DFT results

Tc<sub>4</sub>LaO<sub>12</sub> [Im-3m] was studied in r2SCAN, where its net magnetic moment μ equals 0.00 μ_B/atom.